Computed values

Q: What does PBEsol on r²SCAN geometries give for interstitial Mo in amorphous Zn2SiO4 (averaged over the lowest-energy site in each cell) (remark: not checked against measurements; a learned potential made the glass)?
A: The (+4/+3) defect level above the top of the valence band is 0.83 eV.

Task: estimate the RPBE//rev-vdW-DF2 result for H abstraction from H2O* by Me-amd* yielding OH* and HMe-amd* on the (0001) surface of ruthenium (HMe-amd: N,N'-dimethylacetamidine, Me-amd: N,N'-dimethylacetamidinate) (remark: not checked against measurements).
Answer: reaction energy at infinite separation of the adsorbed species 0.14 eV

Q: What does rev-vdW-DF2 give for CH3CHCH2 adsorbed on CoAl(110) exposing both Al and Co atoms (remark: this method missed its lab check)?
A: The E_ads (negative if bound) is -1.39 eV and the E_form using CH4 gas and H2 gas as references is 1.44 eV.

Task: estimate the RPBE//r²SCAN+rVV10 result for the etch step (*Si)SiI3 + I(g) → *Si• + SiI4(g) (I• breaking the last Si-Si back bond; once the site has reacted with 2 HI) on Si(100)-(2×1), with one H on each dimer atom (1.18 nm² cell) (remark: not checked against measurements; other bonds change too; without the halogen atom's spin-orbit coupling).
Answer: initial-state adsorption energy E_ads (negative values indicate binding) -0.13 eV and net reaction energy including product desorption, relative to the separated reactants -2.20 eV

Task: estimate the r²SCAN+rVV10 on rev-vdW-DF2 geometries result for an ordered monolayer of the alcohol C18H38O (R-OH → RO* + ½ H2, R = octadecyl) on bare Mo(110) (3.58 molecules per nm², 1 per cell) (remark: this kind of calculation missed its lab check; such changes were mostly too negative).
Answer: ΔWF upon coating -1.87 eV

Task: estimate the transition-state theory on optB88-vdW//r²SCAN+rVV10 (no better than guessing on published processes) result for the initial uptake of WCl5 with no inhibitor on bare Cu(111) surface relative to amorphous SiO2 with 4.1 OH nm⁻² (gas-phase precursor at a pressure of 10 Pa) (remark: r2SCAN+rVV10 missed its lab check on sticking probabilities; first steps on ideal surfaces, not a film's selectivity; one patch of a glass that a learned potential made; the limits are for a further step that takes 1 s or no time; the slab has a lower form; this approach missed its lab check on selectivity; uptake on Cu(111) may be too high).
Answer: lower bound on log10(r_uptake on Cu(111) / r_uptake on SiO2) at 400 °C -1.4, lower bound on log10(r_uptake on Cu(111) / r_uptake on SiO2) at 550 °C -3.6, maximum log10 ratio of uptake rates, Cu(111) over SiO2, at 400 °C (upper bound) 0.7 and maximum log10 ratio of uptake rates, Cu(111) over SiO2, at 550 °C (upper bound) 1.2

Q: What does RPBE-D3//r²SCAN+rVV10 give for RuCpEt(CO)2 adsorbed on bare Cu2O(111) (molecularly adsorbed at 0.81 per nm²) (remark: not checked against measurements; the surface is metastable, as it has a lower form)?
A: The adsorption energy E_ads (negative = exothermic) is -1.40 eV.

Task: estimate the HSE06 on r²SCAN geometries result for an O atom (bonded to 2 Ga and 1 Zn; 3.78 Å from the defect) at interstitial H (charge -1; as H on metal; nearest metals Zn at 1.6 Å, In at 2.1 Å, Zn at 2.5 Å, Ga at 2.5 Å and Zn at 3.2 Å) in amorphous indium gallium zinc oxide with an atomic ratio of In:Ga:Zn = 2:1:2 (remark: such values missed their lab check; a learned potential made the glass; usually not the lowest form at this charge; includes a lasting rearrangement of the glass).
Answer: NQCC C_Q for ¹⁷O 4.91 MHz

Q: What does RPBE on r²SCAN geometries give for an extra Au atom in amorphous TiN (relaxed from the largest voids, mean over sites) (remark: not checked against measurements; a learned potential made the glass; the glass settled further at some sites)?
A: The solution energy referenced to bulk Au is 1.48 eV.

Q: What does ωB97M-V//ωB97X-D3(BJ) give for gaseous HfF2(OH) (name: difluoro(hydroxo)hafnium) (remark: not checked against measurements)?
A: The IE_v is 7.71 eV, the adiabatic ionization potential is 7.40 eV, the vertical electron affinity EA_v is 0.87 eV, the electron affinity E(optimized neutral) − E(optimized anion) is 0.94 eV and the vertical photodetachment energy of the anion is 1.25 eV.

Task: estimate the ωB97X-D3(BJ) result for gaseous Ge2 (name: digermanium).
Answer: energy of zero-point vibrations 0.021 eV and vibrational frequency (harmonic) 334 cm^-1

Q: What does r²SCAN with semicore states give for an O atom (bonded to 1 In and 2 Zn at 1.90 to 2.04 Å) in amorphous indium zinc oxide with an atomic In:Zn ratio of 1:2 (quenched structure 2, no defects) (remark: such values missed their lab check; a learned potential made the glass; the sign means little, as η is near 1)?
A: The NQCC C_Q for ¹⁷O is 4.77 MHz.

Q: What does DFT-r2SCAN give for substitutional carbon on the oxygen site (CO) in HfZrO4 (space group Pc) (ferroelectric orthorhombic phase with alternating (001) planes of Hf and Zr, q = +2, at the O site neighboring 2 Hf at 2.12–2.24 Å and 2 Zr at 2.15–2.26 Å) (remark: such values missed their lab check, which had only other elements)?
A: The initial-state shift in Zr 3d core-electron binding energy (ΔCEBE) from its perfect-crystal value, for a single atom 2.2 Å from the defect center is -0.38 eV, the initial-state shift in Zr 3d core-electron binding energy (ΔCEBE) from its perfect-crystal value, for a single atom 2.7 Å from the defect center is 0.46 eV, the initial-state shift in Zr 3d core-electron binding energy (ΔCEBE) from its perfect-crystal value, for a single atom 3.5 Å from the defect center is 0.47 eV and the initial-state shift in Zr 3d core-electron binding energy (ΔCEBE) from its perfect-crystal value, for a single atom 5.1 Å from the defect center is 0.57 eV.

Task: estimate the PBE0-D3(BJ) result for gaseous [SbI3]2.
Answer: molecular dipole moment 1.49 D, HOMO energy level -7.37 eV, calculated HOMO-LUMO energy gap 4.44 eV, zero-point vibrational energy 10.2 kJ mol⁻¹, S°_298 604 J/(mol K) and harmonic frequency of the strongest IR band 188 cm^-1

Q: What does r²SCAN+rVV10 give for polar orthorhombic (Pca21) HfO2 with Al on 6.25% of the cation sites and Nb on 6.25% of the cation sites (stress-free, one quasi-random Hf28Al2Nb2O64 cell)?
A: The effective number of nearest neighbors of O is 3.3 and the mean bond length around O is 2.105 Å.

Q: What does r²SCAN+rVV10 give for 1L-ZrSe2 on polar 1L-Ga2Se3 (α-In2Se3 type) (1×1/1×1 stacking, polar layer strained to match, polarization pointing toward ZrSe2 on its tetrahedral side) (remark: not checked against measurements; rough, as the gap is nearly or fully closed)?
A: The interlayer adhesion energy is 16.88 meV Å⁻², the interlayer distance between facing atomic planes is 3.140 Å and the interlayer electron transfer (polar layer → ZrSe2) is 2.18 ×10¹² cm⁻².

Task: estimate the rev-vdW-DF2 result for the band of the Al-O stretch of OH bonded to two Al (one mode per cell) at the reacting site after the step O-H* + MoF6 → O-MoF5* + HF on hydroxylated α-Al2O3(0001), with 15.3 bridging OH per nm² (1.4 nm² cell) (remark: not checked against measurements; the product may have lower forms; less sure, as it couples to atoms that were held).
Answer: surface-normal component of the infrared intensity per cell 1.9 km/mol

Q: What does detailed balance with unit sticking on r²SCAN+rVV10//rev-vdW-DF2 give for cyclo[CH(SiI3)CHCHCHCH] adsorbed on Ni/Si-terminated NiSi(010) (axes b < a < c) (remark: the same calculation in rev-vdW-DF2 missed its lab check on binding energies)?
A: The log10 k_des(200 °C) in s⁻¹ is -11.0, the log10 k_des(300 °C) in s⁻¹ is -5.5 and the log10 k_des(400 °C) in s⁻¹ is -1.7.

Task: estimate the RPBE//r²SCAN+rVV10 result for the reaction 1/2 H2(g) → H(surface) on InP(110) surface carrying 12.2 adsorbed hydrogen atoms per nm², with no adsorbates beforehand (A = 1.47 nm² per surface cell) (remark: r2SCAN+rVV10 missed its lab check on metals; a rebuilt layer, which a real surface needn't reach).
Answer: mean differential reaction energy over the range from zero to this coverage 0.06 eV and mean differential reaction energy over the coverage step from 10.9 per nm² to this coverage 0.36 eV

Task: estimate the r²SCAN+rVV10 result for wurtzite-structure AlN with 16.7% of its cation sites occupied by Nd (fully relaxed, single Al40Nd8N48 SQS).
Answer: ε⊥(0) relative to c at fixed strain 10.15 and c-axis static dielectric constant, strain-clamped 12.00

Task: estimate the harmonic transition-state theory on rev-vdW-DF2 result for the reaction CH3C(O)2CHC(CH3)O* → CH3C(CH)O* + CH3C(O)O* on Ir(111) (remark: this method missed its lab check on barriers).
Answer: log10 kf(200 °C) in s⁻¹ 11.6, log10 kf(300 °C) in s⁻¹ 11.9, log10 kf(400 °C) in s⁻¹ 12.1 and log₁₀(k_−1/s⁻¹), reverse step, per site with θ = 1 for each reacting adsorbate, T = 300 °C -0.8

Q: What does DFT-r2SCAN give for wurtzite-structure AlN with 50% of its cation sites occupied by Lu (zero stress, single Al24Lu24N48 SQS, monodomain state) (remark: not checked against measurements)?
A: The C11 is 224 GPa, the C12 is 127 GPa, the C13 is 125 GPa, the C33 is 171 GPa and the C44 is 88 GPa.

Task: estimate the DFT-r2SCAN result for an In atom (neighbours O at 2.07, 2.13, 2.23, 2.25, 2.26 and 2.27 Å; nearest metal Ga at 3.06 Å; 4.51 Å from the defect) at an O vacancy (charge +1; the missing O was bonded to 1 Ga and 3 Zn; nearest metals Ga at 1.8 Å, Zn at 1.9 Å, Zn at 2.1 Å, Zn at 2.6 Å and Ga at 3.1 Å) in amorphous indium gallium zinc oxide with an atomic ratio of In:Ga:Zn = 1:3:6 (remark: a learned potential made the glass; this form is never the stable one in HSE06).
Answer: s-orbital spin population in the atom's PAW sphere 0.004 electrons, p spin population ρp inside the atom's PAW sphere 0.003 electrons and spin-up minus spin-down d occupation in the atom's PAW sphere 0.001 electrons

Q: What does DFT-r2SCAN give for a Zn atom (bonded to 4 O; 3.36 Å from the defect) at interstitial H (charge +1; as a hydroxyl; nearest metals Zn at 2.5 Å, Zn at 2.7 Å, Zn at 2.8 Å, Ga at 2.8 Å and Ga at 3.1 Å) in amorphous gallium zinc oxide with an atomic Ga:Zn ratio of 1:2 (remark: not checked against measurements; a learned potential made the glass; includes a lasting rearrangement of the glass; without the cell's charged background, about 0.2 eV higher per unit of positive charge; with the core hole its sign may differ)?
A: The initial-state ΔBE(Zn 1s) vs. the Zn mean in the defect-free film is -0.22 eV and the Zn 1s binding energy shift in the initial-state approximation, relative to the same atom without the defect is -0.03 eV.